According to HSE06, Pb2O3 (P21/c) has a theoretical smallest direct gap of 2.282 eV.